First-principles data

crystal	symmetry	system	method	remark	result
Rb2Li2SeTe	P4mm	-	DFT-PBEsol	-	mean atomic volume 28.6 Å^3/atom
In5GaAl4P6Sb4	Cm	-	DFT-r2SCAN	-	mean nearest-neighbour (NN) distance of indium for a coordination number of 4 2.632 Å; mean nearest-neighbour (NN) distance of gallium for a coordination number of 4 2.521 Å
Sc2AsSe	R-3m	-	DFT-r2SCAN	-	density of states within about 0.2 eV of the Fermi energy 0.416 states/eV per atom; average Fermi velocity 5.600 10⁵ m/s
Bi2O2Se	C2/c	(100) surface, 12.4 Å film	vdW-DF2	-	theoretical minimum direct band gap 1.651 eV
ZrTiSi	P4/nmm	-	DFT-r2SCAN	-	cell parameter a 3.797 Å; lattice parameter c 7.339 Å
Hg2Zn3Se4Te	Imm2	(010) slab, 6.3 Å slab	DFT-r2SCAN	-	CBM depth below vacuum 4.17 eV
Ca2LaBiO6	R-3	(11-20) slab, 6.0 Å slab	HISS+SOC	-	theoretical minimum direct band gap 3.723 eV
BaSr2CaO4	P4/mmm	-	DFT-PBEsol	doubtful: two programs disagree under PBEsol	harmonic mean of the directional hole effective masses 0.810 m0; mixing enthalpy with respect to Pm-3m Sr3CaO4 and Pm-3m Ba3CaO4 30.64 meV/atom
LaLu3Cr4C2Si4	Amm2	-	DFT-PBEsol	-	theoretical E_gap 0.00 eV
Sc5ZrSb6	C2/m	(010) slab, 18.4 Å slab	DFT-r2SCAN	-	workfunction 3.99 eV
ScIrGa	P-62m	-	r2SCAN+SOC	-	heat of formation -0.91 eV per atom
CrFeAs	P-62m	Ni_Cr, 1 out of 9	optPBE-vdW	not the ground state; doubtful: it includes the strain energy of another functional's geometry	substitution energy -0.08 eV
Mg2Pd3Sn2	R3m	Ag_Pd (site 2 of 3), 1 out of 12	DFT-r2SCAN	-	substitution energy 1.41 eV
LaTe2S	-	2D form	DFT-HSE06	-	density of states within about 0.4 eV of the Fermi energy 0.141 states/eV per atom
Al5N3O3	Pmm2	P substituting for O (2-fold site), 1 in 12	AM05	doubtful: it includes the strain energy of another functional's geometry	substitution energy 5.81 eV
ordered Ba0.5Sr0.5Te	R-3m	(11-20) slab, 9.6 Å slab	DFT-r2SCAN	-	CBM depth below vacuum 2.29 eV
Nd2Bi3SbO8I2	I4mm	-	DFT-PBEsol	-	ρ 8.097 g/cm³; mean NN distance 2.398 Å; cell parameter a 5.545 Å; lattice parameter c 18.93 Å; mean nearest-neighbour (NN) distance of bismuth for a coordination number of 4 2.264 Å; mean nearest-neighbour (NN) distance of antimony for a coordination number of 4 2.139 Å
LTO La2NiO4	-	Eu_La, dopant: Eu, 25%	DFT-PBEsol	-	cell parameter a 5.333 Å; lattice parameter b 12.49 Å; lattice parameter c 5.333 Å; avg. dopant–NN distance (9 neighbors) 2.599 Å; per-atom volume change ΔV/V0 -2.091 %
Hf3Pt2PdZnIn2	-	(010) film, about 13 Å thick ({10-10} on the underlying hexagonal axes), with Tl for the outermost In	DFT-PBEsol	-	mean NN distance 2.663 Å; thickness between the outermost atoms 11.15 Å; dNN between a substituted site and the rest of the film 2.773 Å
TlCoBiCl6	P312	(11-20) slab, 6.7 Å slab	DFT-PBEsol	-	VBM depth below vacuum 6.06 eV
YCoAl5	P4/mmm	Ge_Al (12-fold site), 1 out of 20	DFT-HSE06	doubtful: the k-mesh, or the interpolation on it, may be too coarse	density of states within about 0.4 eV of the Fermi energy 0.257 states/eV per atom
Li2Ta3N5	C2/m	-	DFT-PBEsol	-	mean atomic volume 9.8 Å^3/atom
Hf5S2Se6Te2	P3m1	P_Te (site 1 of 2), 1 out of 6	DFT-r2SCAN	-	density of states within about 0.4 eV of the Fermi energy 0.122 states/eV per atom
K2IrF6	P-3m1	F_i (q = 0), 27-atom supercell, elemental reference states	DFT-HSE06	doubtful: it includes the strain energy of another functional's geometry	E_f -0.19 eV